DFT (r2SCAN) run on Cs₂PbF₂Br₄ (I4/mmm, tetragonal) finished: computed smallest direct gap = 1.309 eV
DFT (r2SCAN) run on ordered CdS₀.₄Se₀.₆ (I4/mmm, tetragonal), -2.4% uniaxial strain along [001] finished: mean transverse strain = 0.721 %
DFT (r2SCAN) run on Cu8Ti3 (C2/m) finished: density of states within about 0.4 eV of the Fermi level = 0.597 states/eV per atom, spin polarisation near the Fermi level = 6.40 %, largest spin moment on one atom = 0.462 μB
r2SCAN-L run on W₂FePt₉ (P4/mmm, tetragonal) finished: computed band gap = 0.00 eV
PBEsol+SOC run on NbCu₃ (Pm3̄m, cubic), on the lattice of NbRu3 (remark: doubtful) finished: magnetic moment = 0.39 μB per atom
HSE06+D3 run on COTe (R3m, rhombohedral) finished: elastic constant C13 = 0.72 GPa, elastic constant C33 = 22.45 GPa, elastic constant C44 = 1.70 GPa, Poisson's ratio (Hill average) = 0.231
DFT (PBEsol) run on KBa2O6Br (Fm-3m) (remark: doubtful) finished: hole mass (harmonic mean over directions) = 2.304 m_e
rMS-RPBEl run on TiMn2Se6 (P-3m1), at 2 GPa finished: density of states within about 0.2 eV of the Fermi level = 0.309 states/eV per atom, spin polarisation near the Fermi level = 39.50 %, largest spin moment on one atom = 3.191 μB